Computed values

Formula & Space group & Case & Method & Remark & Result \\
\hline
Hf2Al2C & R-3m & - & DFT-PBEsol & - & lowest Γ-point phonon frequency excluding acoustic modes (imaginary reported as negative) 90.92 cm^-1 \\
C8H6F3NO & P-1 & 1.5 GPa & HSE06+D3(BJ) & - & lowest Γ-point phonon frequency excluding acoustic modes (imaginary reported as negative) 47.98 cm^-1 \\
Cd3Zn2S3Te2 & I-4m2 & - & DFT-PBEsol & - & lowest Γ-point phonon frequency excluding acoustic modes (imaginary reported as negative) 32.21 cm^-1 \\
BaNi2Si & P63/mmc & - & MACE-MPA-0 (machine-learned potential) & - & lowest Γ-point phonon frequency excluding acoustic modes (imaginary reported as negative) 37.25 cm^-1 \\
Ba2Cu2BiSb & P-4m2 & - & SevenNet-0 (machine-learned potential) & - & lowest Γ-point phonon frequency excluding acoustic modes (imaginary reported as negative) -57.20 cm^-1 \\
Ag2Au6GeSb & C2 & - & PET-OMAD-S (machine-learned potential) & - & lowest Γ-point phonon frequency excluding acoustic modes (imaginary reported as negative) 30.74 cm^-1 \\
C40 CrSi2 & - & -0.5% uniaxial deformation along [0001] & DFT-r2SCAN & - & lowest Γ-point phonon frequency excluding acoustic modes (imaginary reported as negative) 210.6 cm^-1 \\
Cd3HgSTe3 & R3m & - & MACE-MPA-0 (machine-learned potential) & - & lowest Γ-point phonon frequency excluding acoustic modes (imaginary reported as negative) -72.05 cm^-1 \\
SrCa4Mg & P4/mmm & - & DFT-r2SCAN & - & lowest Γ-point phonon frequency excluding acoustic modes (imaginary reported as negative) 57.40 cm^-1 \\
ScGeTaO6 & P42nm & - & DFT-PBEsol & - & lowest Γ-point phonon frequency excluding acoustic modes (imaginary reported as negative) 77.16 cm^-1; one-third of the trace of the high-frequency dielectric tensor 5.073; zero-frequency electronic refractive index (directional average) 2.252; birefringence (n_e − n_o) 0.121 \\
CaMgGa2Al & I-4m2 & - & DFT-PBEsol & - & lowest Γ-point phonon frequency excluding acoustic modes (imaginary reported as negative) 107.5 cm^-1 \\
Zr4RuPd & P4/mmm & - & PET-OMat-S (machine-learned potential) & - & lowest Γ-point phonon frequency excluding acoustic modes (imaginary reported as negative) 68.90 cm^-1 \\
Pb3Mg2Se2Te3 & Immm & - & MACE-MPA-0 (machine-learned potential) & - & lowest Γ-point phonon frequency excluding acoustic modes (imaginary reported as negative) -143.2 cm^-1 \\
C6H8N2 & P21/c & 1.5 GPa & r2SCAN+D3(BJ) & - & lowest Γ-point phonon frequency excluding acoustic modes (imaginary reported as negative) 77.88 cm^-1 \\
HfMn2Zn3 & P4/mmm & - & HSEsol & not the ground state & lowest Γ-point phonon frequency excluding acoustic modes (imaginary reported as negative) 93.40 cm^-1 \\
SnS2 & - & nanosheet, +2.4% in-plane biaxial strain & DFT-PBEsol & - & lowest Γ-point phonon frequency excluding acoustic modes (imaginary reported as negative) 191.0 cm^-1 \\